[r2SCAN] GaW5Ta6 [Immm]: electronic density of states N(EF) with SO coupling = 0.63 per eV per atom
[r2SCAN] AuPd2 [Immm]: electronic density of states N(EF) with SO coupling = 1.27 per eV per atom
[r2SCAN] AlZnAuAg [F-43m]: electronic density of states N(EF) with SO coupling = 0.18 per eV per atom
[r2SCAN] WVB2 [Amm2]: electronic density of states N(EF) with SO coupling = 0.42 per eV per atom, E_coh (SOC) = 6.84 eV atom⁻¹
[r2SCAN] Y2Pd4Pt2B [I4/mmm]: electronic density of states N(EF) with SO coupling = 0.49 per eV per atom
[r2SCAN] Ni2CaSb2 [I4/mmm]: electronic density of states N(EF) with SO coupling = 0.45 per eV per atom
[r2SCAN] CaAuGa [Imm2]: electronic density of states N(EF) with SO coupling = 0.47 per eV per atom
[r²SCAN+rVV10] La2PtTe [R3m]: electronic density of states N(EF) with SO coupling = 0.27 per eV per atom